First-principles data

Compound	Symmetry	System	Theory	Remark	Result	experimental value
CuCl3	C2/m	-	r2SCAN+D3(BJ)	not the ground state	mean Cl-site bond distance (CN = 2) 2.330 Å	-
rhombohedral In2CdSiO6	#148	-	DFT (PBEsol)	without LO-TO splitting	highest-frequency Γ mode without LO–TO splitting 714 cm⁻¹	-
monoclinic SnNa2K2O4	#12	-	DFT (PBEsol)	-	Debye temperature from elastic constants 379.6 K	-
monoclinic Hg2MgS3	#9	+2.4% uniaxial deformation along [010]	MACE-MPA-0 (machine-learned potential)	-	average volume per atom 25.9 Å3/atom	-
monoclinic Pd2K4S3O3	#8	-	GW (G0W0 from r2SCAN)	-	calculated band gap 1.58 eV	-
trigonal CoIrCeO6	#149	-	HSE06 hybrid DFT	-	max. atomic spin moment ms 0.877 Bohr magnetons	-
monoclinic In2Ag2TeSe3	#5	-	rSCAN	doubtful: it includes the strain energy of another functional's geometry	formation energy from the elements -0.48 eV per atom	-
trigonal Ti3S4Se2	#156	-	r2SCAN+rVV10	-	calculated band gap 0.00 eV	-
tetragonal ZnAu2SiTe4	#82	-	DFT (PBEsol)	-	G_VRH 20.58 GPa; VRH-averaged elastic modulus E 55.18 GPa; elastic constant C11 76.36 GPa; elastic constant C12 49.04 GPa; elastic constant C13 49.19 GPa; elastic constant C33 71.31 GPa	-
TiGa	Cmcm	-	RPA@r2SCAN	-	ΔE (vs. P4/mmm phase) 26.87 meV atom⁻¹	-
Sc2InGaO6	P-3m1	-	MACE-MPA-0+D3(BJ) (machine-learned potential)	-	elastic constant C44 65.58 GPa; polycrystalline Poisson's ratio ν (Hill average) 0.370; longitudinal wave speed cL in a polycrystal 6.551 km/s; transverse sound velocity vt of the polycrystalline aggregate 2.980 km/s; Debye temperature from elastic constants 432.6 K	-
tetragonal Mg4BeS5	#119	-	r2SCAN meta-GGA	without LO-TO splitting	highest-frequency Γ mode without LO–TO splitting 539 cm⁻¹	-
trigonal SrSbBiO6	#149	-3% uniaxial deformation along [11-20]	r2SCAN meta-GGA	-	E_strained − E_unstrained 5.819 meV atom⁻¹; uniaxial stress (tension positive) -3.920 GPa	-
tetragonal Ga4Sc3HfSb4	#107	-	DFT (PBEsol)	-	DOS within ~0.4 eV of EF 0.439 states/eV per atom	-
CaCdBr2	R-3m	-	DFT (PBEsol)	-	elastic constant C44 -0.68 GPa	-
tetragonal CdNaAsO4	#82	-	DFT (PBEsol)	-	static dielectric constant ε0 6.1	-
cubic Rb3AsSe4	#217	-	BEEF-vdW	-	average volume per atom 37.8 Å3/atom	-
rhombohedral BiFeO3	R3c	-1% uniaxial strain along [0001]	r2SCAN meta-GGA	-	calculated band gap 1.90 eV	-
monoclinic W2ZrS5Se	#8	under 3 GPa pressure	rVV10	-	lowest zone-centre optic mode frequency (negative when imaginary) 46.59 cm⁻¹	-
monoclinic Ag2NaRbSe2Te4	#5	-	r2SCAN meta-GGA	-	mean separation ⟨d⟩ between rubidium and its 16 closest neighbors 3.967 Å; mean separation ⟨d⟩ between sodium and its 16 closest neighbors 3.963 Å	-
monoclinic Ba4SiGeS4Se4	#6	-0.75% uniaxial deformation along [010]	HSE06 hybrid DFT	-	calculated lowest direct band-gap energy E_dir 3.161 eV	-
MgCdZnTe3	P63mc	-	r2SCAN meta-GGA	-	lowest zone-centre optic mode frequency (negative when imaginary) 19.12 cm⁻¹; κl,avg (300 K) 4.846 W m-1 K-1; lattice thermal conductivity perpendicular to the c axis at 300 K 5.463 W m-1 K-1; c-axis lattice thermal conductivity at 300 K 3.611 W m-1 K-1; average lattice thermal conductivity of the isotopically pure crystal at 300 K 4.987 W m-1 K-1	-
orthorhombic NbKO3	-	-1.6% equibiaxial strain in (010)	r2SCAN meta-GGA	-	static dielectric constant ε0 43.5	unstrained NbKO3 (Amm2): static permittivity 700 (293 K, approximate value)
rhombohedral AlCu2Ca	#166	-	DFT (PBEsol)	-	formation energy from the elements -0.24 eV per atom	-